crystal  space group  system  theory  transport effective mass of electrons for n = 10²⁰ cm⁻³ at 300 K [m_e]  doping-optimized n-type power factor at 300 K for a 10 fs scattering time [μW/(cm K²)]  best-axis power factor S²σ at optimal electron doping at 300 K for a relaxation time of 10 fs [μW/(cm K²)]  hole m*_cond at p = 10²⁰ cm⁻³ and 300 K [m_e]  maximum p-type power factor at 300 K (τ = 10 fs) [μW/(cm K²)]  maximum p-type power factor along the best axis at 300 K (τ = 10 fs) [μW/(cm K²)]
Rb3AuPb4  Pmmn  temperature: 300, doping: 20  r²SCAN with spin-orbit coupling  0.69  8.4  14.2  1.04  12.3  26.4
CaAl2Si2-type BaCd2As2  -  temperature: 300, doping: 20  r²SCAN with spin-orbit coupling  0.19  6.8  10.1  0.49  5.1  5.3